Compound	Symmetry	System	Method	Remark	Result
PdNi3In6	#156	-	GGA-PBEsol	without LO-TO splitting	highest zone-center phonon frequency 218 cm-1
Hf2RhZn	-	(110)-cut slab, about 9 Å thick, with iridium in place of the outermost rhodium	GGA-PBEsol	-	mean distance to the nearest neighbour 2.739 Å; height between the outermost atoms 7.240 Å; distance from a replaced site to the nearest atom of the rest of the film 2.634 Å
SnPt3Se8	#164	neutral Pt on the Se site (Pt_Se) (site 1 of 4), supercell size: 36 atoms	r2SCAN+D3(BJ)	-	density of states within about 0.4 eV of the Fermi level 0.107 states/eV per atom
InGa5PAs5	#1	-	r²SCAN	-	calculated band gap 0.80 eV
In4Ga2P5As	#6	neutral Ga on the In site (Ga_In) (site 2 of 4), supercell size: 24 atoms	r²SCAN	-	mean outward shift of the defect site's first shell of neighbours -0.135 Å; largest shift of a host atom 0.143 Å
La2PtCu3Al4	#115	Tl dopant on an Al site (Tl_Al) (site 2 of 3), sublattice concentration 1/16	vdW-DF3-opt1	-	density of states within about 0.4 eV of the Fermi level 0.648 states/eV per atom
CdMgZn3O5	#1	-	HSE	-	calculated band gap 2.43 eV
Rb2PdO2(010) slab	#36	d_slab = 16.8 Å	GGA-PBEsol	-	electron affinity 1.54 eV
Ca2MgAu3Al4	#21	Ge dopant on an Al site (Ge_Al) (site 3 of 3), sublattice concentration 1/12	SevenNet-0 (machine-learned potential)	-	substitution energy -0.26 eV
Sn7Ge4Si	#156	neutral Sn vacancy (V_Sn) (site 7 of 7), 36-atom host supercell, chemical potentials taken from the elemental phases	HSE	doubtful: it includes the strain energy of another functional's geometry	formation energy 3.14 eV
DyCd	#221	-	HSE	-	net magnetic moment 2.51 μB/atom
CaNiO3(100) slab	#140	d_slab = 10.1 Å	r²SCAN	-	spin polarisation near the Fermi level 0.03 %; largest spin moment on one atom 0.670 μB